Computed values

Within transition-state theory on RPBE//r²SCAN+rVV10, the etch step *RuCl3 + *Cl → RuCl4(g) (the Ru is an adatom, and takes Cl from the terrace) on RuAl(110) with a terrace Cl coverage of 6.0 nm⁻² (1.00 nm^2 surface supercell) (remark: not checked against measurements; its electronic state is in doubt; r2SCAN+rVV10's magnetism here may be an artefact; the products lie above the transition state; the saddle may be that of another motion) is found to have a log10 of the rate constant of crossing the barrier in s⁻¹ (25 °C) of 6.4, a log10 of the rate constant of crossing the barrier in s⁻¹ (250 °C) of 8.9 and a log10 of the rate constant of crossing the barrier in s⁻¹ (600 °C) of 10.3.
Within LDA on PBEsol geometries, randomly placed Br atoms on Al sites in Al (space group Fm-3m) (2.9 per 100 lattice sites) (remark: many defects may have changed form on relaxing) is found to have a density of states at the Fermi level of 0.41 states/(eV atom).
Within r²SCAN on r²SCAN+rVV10 geometries, reacted HI (split into I (on Si) and H (on Si)) on OH/H-terminated Si(100)-(2×1) (one of each per dimer, all OH on the same side of the dimer row) (adsorbate coverage of 0.85 per nm²) (remark: the surface is metastable, as it has a lower form; other products may be lower) is found to have a shift of the vacuum level by the adsorbate (relative to the adsorbate-free surface) of 0.35 eV.
A C atom (in CH3Al; bonded to 3 H and Al) of the adsorbed product of the step AlMe2* → AlMe* + Me* (earlier: AlMe3 monomer dissociates at its bond to Me) on clean Rh(111) surface (adsorbate coverage of 1.01 per nm²) was studied in r²SCAN ΔSCF on r²SCAN+rVV10 geometries (remark: not checked against measurements; the product may have lower forms), where its core-level C 1s binding-energy shift (relative to C bonded to 3 H and Al in gaseous AlMe3, after adding the adsorbate-free surface's work function) equals -0.82 eV, its initial-state part of the C 1s shift (relative to C bonded to 3 H and Al in gaseous AlMe3, after adding the adsorbate-free surface's work function) equals 1.22 eV and its final-state (screening) part of the C 1s shift (relative to C bonded to 3 H and Al in gaseous AlMe3, after adding the adsorbate-free surface's work function) equals -2.04 eV.
Within binary-encounter-Bethe (BEB) theory on Hartree-Fock orbitals with an ωB97M-V threshold, gaseous SiCl2(OtBu) (name: (tert-butoxo)dichlorosilicon) (remark: this method missed its lab check) is found to have a peak total electron-impact ionization cross section of 20.0 Å².
Y on Hf's site next to a vacancy of O in HfO2 (space group Pca21) (charge +2, spin 1/2, on the O site with 3 Hf at a mean 2.10 Å, about C1 symmetry) was studied in HSE06 hybrid DFT (remark: the electron may be partly the host's own), where its net spin on all the Hf atoms equals -0.03 electrons, its net spin on all the O atoms equals 1.04 electrons and its net spin on all the Y atoms equals 0.00 electrons.
Within optB86b-vdW on r²SCAN geometries, Fe diffusing by the vacancy mechanism in Ir1 Si1 (space group Pnma) (Ir-site species + V_Ir pair, cell setting with b < a < c) (remark: the same calculation in r2SCAN missed its lab check; an upper bound) is found to have an activation energy of diffusion at a fixed vacancy concentration of 2.52 eV.
The reaction N-H* + Hf(NEtMe)4 → N-Hf(NEtMe)3* + HNEtMe (first ligand exchange) on TiN(111), with a full layer of NH in the places of the next N (periodic surface cell, 0.93 nm²) was studied in rev-vdW-DF2//r²SCAN+rVV10 (remark: not checked against measurements; includes a rearrangement after desorption), where its desorption energy of the gaseous product equals -0.68 eV.
An O atom (bonded to 3 In and 1 Zn; 2.85 Å from the defect) at an O vacancy holding one H (charge -1; as H on metal; the missing O was bonded to 4 In; nearest metals In at 1.9 Å, In at 2.0 Å, In at 2.3 Å, In at 2.9 Å and Zn at 3.7 Å) in amorphous oxide of In and Zn in the atomic ratio 5:1 was studied in r2SCAN meta-GGA (remark: such values missed their lab check; a learned potential made the glass; it may ionize in a larger cell; metals trap two of the electrons, and in HSE06 such forms are almost never as stable as charge +1), where its quadrupole coupling C_Q of ¹⁷O equals 4.59 MHz and its field-gradient asymmetry η equals 0.20.
Within r²SCAN+rVV10, Mo1 S2 (space group P63/mmc) (polytype 2H, tensile axis [0001], other σij = 0) (remark: on a k-mesh that may miss the band edges) is found to have a calculated band gap (at 15% tensile strain) of 1.59 eV.
the OCFO adsorbate on Ir(100) was studied in rev-vdW-DF2, where its shortest bond from adsorbate O to surface Ir equals 2.10 Å, its O-C bond length within the adsorbate equals 1.26 Å and its C-F bond length within the adsorbate equals 1.33 Å.
Within DFT (PBEsol), the band of the antisymmetric Si-N stretch of NH bonded to two Si (mixed with the bend of OH bonded to Si; one mode per cell) at the reacting site after the step O-H* + HfCl4 → O-HfCl3* + HCl on β-Si3N4(0001) with 6.0 OH and 6.0 NH per nm² (1.5 nm² cell) (remark: such values missed their lab check in r2SCAN+rVV10; the product may have lower forms) is found to have a harmonic wavenumber of 945 cm-1.
wurtzite-type AlN with yttrium substituted on 33.3% of the cation sites ((0001) film, in-plane biaxial strain -2%, a single quasi-random Al32Y16N48 configuration, best (lowest) unconstrained path found for reversing P in 48 f.u.) was studied in HSE06 on r²SCAN+rVV10 geometries (remark: not checked against measurements), where its switching barrier equals 20.5 meV per formula unit.
Within DFT (PBEsol), the band of the O-C stretch of CH3 bonded to O (2 modes per cell) at the reacting site after the step O-H* + SiPh(OMe)3 → O-SiPh(OMe)2* + MeOH on α-cristobalite SiO2(101) slab bearing 4.9 single silanols (≡Si-OH) per square nanometer of surface (supercell cross-section 1.6 nm²) (remark: such values missed their lab check in r2SCAN+rVV10; another conformer than in r2SCAN+rVV10; the product may have lower forms) is found to have a harmonic wavenumber (intensity-weighted mean) of 1081 cm-1.
Within r2SCAN meta-GGA, an O atom (bonded to 3 Ga; to 4 Ga without the defect; 3.64 Å from the defect) at an O vacancy holding one H (charge +1; as H on metal; the missing O was bonded to 1 In and 2 Ga; nearest metals Ga at 1.7 Å, In at 2.2 Å, Ga at 2.8 Å, Ga at 3.0 Å and Ga at 3.3 Å) in amorphous In-Ga oxide (In:Ga = 1:5) (remark: not checked against measurements; a learned potential made the glass; includes a lasting rearrangement of the glass; without the cell's charged background, about 0.2 eV higher per unit of positive charge; with the core hole its sign may differ) is found to have an initial-state O 1s binding-energy shift (relative to its element's mean in the defect-free film) of 0.30 eV and an initial-state O 1s binding-energy shift (relative to the same atom without the defect) of -0.13 eV.
Within HSE06 on r²SCAN geometries, an O atom (bonded to 3 In and 1 Ga at 2.04 to 2.22 Å) in amorphous oxide of In and Ga in the atomic ratio 3:1 (defect-free, melt-quenched sample 5) (remark: such values missed their lab check; a learned potential made the glass) is found to have a quadrupole coupling C_Q of ¹⁷O of 2.74 MHz.